DFT results

Calculations on SbTaO4 (space group Cmc21, No. 36) with PET-OMAD-S (machine-learned potential) (remark: without LO-TO splitting) yield a highest optical phonon frequency at Γ of 878 cm^-1.